Simulation summary

Compound; Symmetry; System; Theory; Remark; Maximum zone-center phonon frequency (no LO-TO splitting) [cm-1]
Ba2Cu2CoO2S2; I4/mmm; at 9 GPa; GGA-PBEsol; without LO-TO splitting; 584
In2PtAg; P4/mmm; -; WC; "doubtful: it relaxed to a cell whose proportions differ from the given one's by over 8%; without LO-TO splitting"; 180
stannite ZnCu₂GeSe₄; I4̄2m, no. 121; -; PET-OMat-S (machine-learned potential); without LO-TO splitting; 250
Al₄PdNiRu₄; Amm2, no. 38; -1.5% uniaxial strain along [001], other dimensions held; GGA-PBEsol; without LO-TO splitting; 379
InSc₃BN₅; Imm2, no. 44; -; GGA-PBEsol; without LO-TO splitting; 670
Al₂NP; P3m1, no. 156; at 4.5 GPa; GGA-PBEsol; without LO-TO splitting; 745
TlYGeI₆; P312, no. 149; -; r²SCAN; without LO-TO splitting; 169
InScCs₂Br₆; R3̄, no. 148; -; GGA-PBEsol; without LO-TO splitting; 223
ThOsH6; R-3m; -; GGA-PBEsol; without LO-TO splitting; 2054
Zn₃Cd₂Se₃Te₂; R3m, no. 160; -0.5% biaxial strain in the (11-20) plane; GGA-PBEsol; without LO-TO splitting; 229
MnNbTa; Imma, no. 74; -; r²SCAN; without LO-TO splitting; 354
Ga3BAs2Sb2; Pmm2; -; PET-OMAD-S (machine-learned potential); without LO-TO splitting; 520
ScGaSrS₄; P4/nbm, no. 125; on the lattice of SrGaAlS4; r²SCAN; without LO-TO splitting; 435
PbCdF₆; R3̄, no. 148; -1.5% biaxial strain in the (0001) plane; DFT-LDA; without LO-TO splitting; 517
BaSb; P6̄m2, no. 187; -; r²SCAN; without LO-TO splitting; 140
VSe₂; P6₃/mmc, no. 194; on the lattice of VS2; HSE06+D3(BJ); without LO-TO splitting; 418
SrP3; C2/m; -; MACE-MPA-0 (machine-learned potential); without LO-TO splitting; 365
BaAl2SiSe6; P1; +2.4% biaxial strain in the (010) plane; GGA-PBEsol; without LO-TO splitting; 428
Mg₄K₂Cs₂SbAs₃; I4mm, no. 107; -; PET-OMat-S (machine-learned potential); without LO-TO splitting; 296
Zr2Al; P-62m; -; HSE; without LO-TO splitting; 346
FeC₂N₂S₂; C2/m, no. 12; -; rVV10; "not the ground state; without LO-TO splitting"; 2049
B1 YN; -; +1% biaxial strain in the (001) plane; vdW-DF; without LO-TO splitting; 207
RhBiI₆; C2, no. 5; -2.25% uniaxial strain along [100], other dimensions held; SevenNet-l3i5+D3(BJ) (machine-learned potential); without LO-TO splitting; 166
AlGaMgSeS₂Te; P1, no. 1; +1.6% biaxial strain in the (001) plane; r²SCAN; without LO-TO splitting; 434
Heusler AlCo₂Nb; -; -; SevenNet-0 (machine-learned potential); without LO-TO splitting; 225
La₃O₄I; P4/mmm, no. 123; -; PET-MAD-S 1.6 (machine-learned potential); without LO-TO splitting; 494
Sc₄As₃S; Cmmm, no. 65; -; GGA-PBEsol; without LO-TO splitting; 287
Cd₅Mg₂STe₆; R3m, no. 160; -; GGA-PBEsol; without LO-TO splitting; 355
Si₃Ge₂Sn; I4̄m2, no. 119; -; vdW-DF3-opt2; without LO-TO splitting; 447
B₆NP₅; Pmm2, no. 25; -; GGA-PBEsol; without LO-TO splitting; 915
Pb₂Cd₂SeS₃; C2, no. 5; on the lattice of Cd2Hg2SeS3; r²SCAN; without LO-TO splitting; 341
HfAg₃NaS₄; P4̄3m, no. 215; -; r²SCAN; without LO-TO splitting; 368